First-principles data

[DFT-r2SCAN] gadolinium-doped wurtzite GaN (33.3% of cation sites), (0001) film at +3% biaxial strain, one quasi-random Ga32Gd16N48 cell, single domain (remark: not checked against measurements): piezoelectric stress constant e33 = 1.96 C/m2, piezoelectric stress constant e31 = -0.41 C/m2, piezoelectric stress constant e15 = -0.15 C/m2, effective piezoelectric stress coefficient e31,f of a clamped film = -1.36 C/m2